First-principles data

compound & symmetry & theory & result \\
\hline
AgRuLa$_3$ & P$\bar{1}$, #2 & DFT-r2SCAN & nearest neighbours (La–Ru) 2.61 Å; nearest neighbours (Ag–Ag) 2.88 Å \\
RuLa$_3$Ca$_2$ & Immm, #71 & DFT-r2SCAN & nearest neighbours (La–Ru) 2.81 Å; nearest neighbours (Ca–Ca) 3.99 Å \\
Au$_2$Lu$_5$Te$_2$ & Cmce, #64 & r2SCAN+rVV10 & nearest neighbours (Lu–Au) 2.88 Å; nearest neighbours (Lu–Te) 3.11 Å \\
Zn$_2$Cu$_2$La$_3$Si$_4$ & Immm, #71 & DFT-r2SCAN & nearest neighbours (Cu–Si) 2.36 Å; nearest neighbours (Zn–Si) 2.55 Å; nearest neighbours (La–Cu) 3.15 Å; nearest neighbours (La–Si) 3.19 Å \\